{"formula": "Cs3PdC2", "sg": "P-31m", "xc": "DFT (r2SCAN)", "V/N [Å³ per atom]": 38.1}
{"formula": "orthorhombic SbSBr", "sg": "Pnma, #62", "xc": "DFT (r2SCAN)", "electron effective mass in the lightest direction [m_e]": 0.27, "m*_e along the heaviest axis [m_e]": 1.45, "electron density-of-states effective mass [m_e]": 1.43, "CB to CB+1 separation ΔE at the CBM k-point [eV]": 0.27, "closest approach in energy of the next band to the lowest conduction band in the vicinity of the CBM [eV]": 0.00, "hole effective mass in the lightest direction [m_e]": 0.79}
{"formula": "rhombohedral CaC2O2N2", "sg": "R3c, #161", "xc": "hybrid DFT (HSE06)", "theoretical min. direct gap [eV]": 5.43, "crystal density [g/cm3]": 2.63, "E_compound − E_competing phases [meV/atom]": 14}
{"formula": "CuSc2S4", "sg": "Fd-3m", "xc": "a learned potential, Reuss's bound at 300 K, on a structure that the potential relaxed and DFT didn't", "bulk modulus in the Reuss approximation at 300 K computed with a machine-learned force field [GPa]": 80.1}
{"formula": "tetragonal PrPd2Hg4Tl3", "sg": "I4/mmm, #139", "xc": "r²SCAN+rVV10", "formation energy per atom [eV/atom]": -0.29}
{"formula": "ZrTi3H4", "sg": "Cmmm", "xc": "DFT (r2SCAN)", "V/N [Å³ per atom]": 10.7}
{"formula": "Mg2TiGeO6", "sg": "R3", "case": "temperature: 300", "xc": "Boltzmann equation in PET-MAD, on a structure that the potential relaxed and DFT didn't", "Tr(κ_L)/3 at 300 K (BTE, ML interatomic potential) [W/m-K]": 10.54, "largest principal value of the lattice thermal conductivity tensor at 300 K (machine learning interatomic potential, phonon BTE) [W/m-K]": 11.45, "phonon thermal conductivity κ_ph in the direction where it is lowest, from the Boltzmann equation with an ML potential at 300 K [W/m-K]": 8.72, "max-to-min anisotropy ratio of the phonon thermal conductivity at 300 K from BTE calculations with a machine-learned force field": 1.31, "isotopically pure mean κ_L at 300 K (MLIP, BTE) [W/m-K]": 10.71, "mean ratio of phonon linewidth to phonon frequency at 300 K from the Boltzmann equation with MLIP force constants [%]": 1.5}
{"formula": "Li2SrSi", "sg": "Pmmn", "xc": "DFT (r2SCAN)", "crystal density [g/cm3]": 2.37, "E_compound − E_competing phases [meV/atom]": -35, "crystal binding energy relative to isolated atoms [eV/atom]": 2.76, "DOS at E_F [per eV per atom]": 0.09}